Calculated properties

At the PBEsol level, a Bi(Si) center in TiSiO4 in F-43m (1 in 4) shows a substitution energy of 7.2 eV.